Simulation summary

[r2SCAN] CrCdO6I (P312) (remark: not the ground state): E_f = -1.2 eV per atom
[HSE03] Mo4 V1 (C2/m), (001) face, 10.7 Å thin film (remark: doubtful: it includes the strain energy of another functional's geometry): E_surf = 3.4 J/m²
[HSE06] Sn1 Ti1 Zr1 (I4/mmm), (100) face, 5.9 Å thin film: calculated band-gap energy = 0.0 eV
[HSE06] N4 Ta2 Zn1 (Fd3̄m), sulfur substitutional on nitrogen (S_N), 1 out of 32: calculated widest DOS gap near the Fermi level EF = 1.345 eV, calculated HOMO-LUMO energy gap ΔEHL = 0.000 eV